DFT results

formula  space group  case  theory  remark  result
Mg2LaPt2  I4/mmm  (100) surface, 4.1 Å film  r2SCAN+SOC  doubtful  N(E) within ~0.2 eV of EF 0.554 states/eV per atom
LaMn6Sn4Ge2  P6/mmm, No. 191  -  DFT (LDA)  -  net spin moment 0.99 μB per atom
CaIn2Ir4Sn4  I-42m, No. 121  (001) slab, thickness t = 4.8 Å  optB88-vdW  doubtful: it includes the strain energy of another functional's geometry  surface energy per unit area 1.33 J/m^2
K2PbSnAs2  P3m1, No. 156  neutral potassium vacancy (3-fold site), 24-site supercell  DFT (PBEsol)  doubtful  net spin magnetic moment per cell 0.186 μB; largest single-site spin moment (m_max) 0.035 μB
RbH4VO2F4  C2/c  neutral H vacancy (site 2 of 2), 24-atom cell  DFT (PBEsol)  -  net spin magnetic moment per cell 3 μB; largest single-site spin moment (m_max) 1.335 μB
Ga3BN2P2  P3m1, No. 156  (11-20) slab, thickness t = 5.0 Å  DFT (r2SCAN)  -  ionisation energy 5.57 eV
TaMo  C2/m, No. 12  (010) slab, thickness t = 9.0 Å  HISS+SOC  -  calculated E_gap 0.00 eV
In4GaPAs4  Cm  (010) surface, 8.4 Å film  HISS  -  calculated minimum vertical band gap 1.890 eV
LiAgAl2S4  I-4, No. 82  -  rSCAN  -  calculated E_gap 3.24 eV
Li3Ba2NbN4  C2/c, No. 15  -  hybrid DFT (HSE06)  -  cell volume per atom 15.3 Å3/atom
UNi4Zn  F-43m  In substituting for Zn, 1 in 4  PBEsol+SOC  -  substitution energy 0.27 eV
Nb6Si5  C2/c, No. 15  zirconium replacing niobium (8-fold site), on 1 of 24 sublattice sites  DFT (r2SCAN)  -  unit cell dimension a 9.491 angstrom; cell parameter along the b axis 16.82 angstrom; lattice parameter c 5.216 angstrom; average distance from the impurity site to the 8 nearest atoms 2.679 angstrom; volume change per atom 0.661 %